{"compound": "Be₇Cu₁₆Si₇SnSrTe₃₂", "space_group": "P4̄2m, No. 111", "method": "r2SCANh", "net spin moment [μB/atom]": 0.0}
{"compound": "Bi₄LaRb₅Te₁₀", "space_group": "C2/m, No. 12", "method": "r2SCAN+rVV10", "net spin moment [μB/atom]": 0.0}
{"compound": "As₂CdZn₂", "space_group": "P4₂/nmc, No. 137", "method": "r2SCAN", "net spin moment [μB/atom]": 0.0}
{"compound": "cubic Cu₂Se", "method": "r2SCAN", "net spin moment [μB/atom]": 0.0}
{"compound": "Au₄BeCu", "space_group": "P4/mmm, No. 123", "method": "r2SCAN", "net spin moment [μB/atom]": 0.0}
{"compound": "K3Mo4O12", "space_group": "R-3", "method": "r2SCAN+U", "remark": "the magnetic order is undecided", "net spin moment [μB/atom]": 0.2}
{"compound": "CsS₂Sm", "space_group": "P6₃/mmc, No. 194", "method": "r2SCAN+rVV10", "remark": "4f moments left out", "net spin moment [μB/atom]": 0.0}
{"compound": "Ge₃TaTi₄", "space_group": "I4/mcm, No. 140", "method": "r2SCAN", "net spin moment [μB/atom]": 0.0}
{"compound": "Al₃C₃Nd", "space_group": "P6₃/mmc, No. 194", "method": "r2SCANh", "remark": "4f moments left out", "net spin moment [μB/atom]": 0.0}
{"compound": "CTiV", "space_group": "R3̄m, No. 166", "method": "r2SCAN", "net spin moment [μB/atom]": 0.0}
{"compound": "CuCl2", "space_group": "Pnnm", "method": "r2SCAN+rVV10", "net spin moment [μB/atom]": 0.0}
{"compound": "MgCd2ZnO4", "space_group": "Imma", "method": "r2SCAN", "net spin moment [μB/atom]": 0.0}
{"compound": "Mn₆ScSn₇", "space_group": "Cm, No. 8", "method": "r2SCAN", "net spin moment [μB/atom]": 0.0}
{"compound": "B₆BrCs₂KO₁₀", "space_group": "Cm, No. 8", "method": "r2SCAN", "net spin moment [μB/atom]": 0.0}
{"compound": "Ba3Sb2O8", "space_group": "R-3m", "method": "r2SCAN", "net spin moment [μB/atom]": 0.0}
{"compound": "Fe₅In₂Ti₆", "space_group": "Cmmm, No. 65", "method": "PBEsol", "net spin moment [μB/atom]": 0.0}
{"compound": "NiPt₆Zn₂", "space_group": "I4/mmm, No. 139", "method": "r2SCAN", "remark": "the magnetic order is undecided", "net spin moment [μB/atom]": 0.2}
{"compound": "BiCu2O4", "space_group": "I41/a", "method": "PBEsol", "remark": "the magnetic order is undecided", "net spin moment [μB/atom]": 0.1}
{"compound": "B₄BeW₄", "space_group": "Cmcm, No. 63", "method": "PBEsol", "net spin moment [μB/atom]": 0.0}
{"compound": "Sc4HfSiO4(AsO4)4", "space_group": "Imma", "method": "r2SCAN", "net spin moment [μB/atom]": 0.0}
{"compound": "NiAs-type BeTe", "space_group": "P6₃/mmc, No. 194", "method": "r2SCAN+rVV10", "net spin moment [μB/atom]": 0.0}
{"compound": "AlCaNdO₄", "space_group": "Cmmm, No. 65", "method": "HSE06", "remark": "4f moments left out", "net spin moment [μB/atom]": 0.0}
{"compound": "Al₂CuNaSi", "space_group": "P4/nmm, No. 129", "method": "r2SCAN", "net spin moment [μB/atom]": 0.0}
{"compound": "Ca₃F₁₆Th₃", "space_group": "P321, No. 150", "method": "r2SCAN+rVV10", "net spin moment [μB/atom]": 0.0}
{"compound": "FeCo3Si4", "space_group": "R3", "method": "r2SCAN", "net spin moment [μB/atom]": 0.0}
{"compound": "B₁₂Ti₇Tl₂", "space_group": "P6̄m2, No. 187", "method": "r2SCAN", "net spin moment [μB/atom]": 0.0}
{"compound": "CHf₂Sn₂", "space_group": "P3̄m1, No. 164", "method": "r2SCAN", "remark": "the magnetic order is undecided", "net spin moment [μB/atom]": 0.1}
{"compound": "AsMg₃O₁₆S₃Sc", "space_group": "P4̄m2, No. 115", "method": "r2SCAN", "net spin moment [μB/atom]": 0.0}
{"compound": "GaAl3N4", "space_group": "Pm", "method": "HSE06", "net spin moment [μB/atom]": 0.0}
{"compound": "Al₂IrZn", "space_group": "P4/mmm, No. 123", "method": "r2SCAN+rVV10", "net spin moment [μB/atom]": 0.0}
{"compound": "Ge₃SiV₄Zr₄", "space_group": "Pm, No. 6", "method": "r2SCAN", "net spin moment [μB/atom]": 0.0}
{"compound": "BO₃Rh", "space_group": "R3̄c, No. 167", "method": "HSE06", "net spin moment [μB/atom]": 0.0}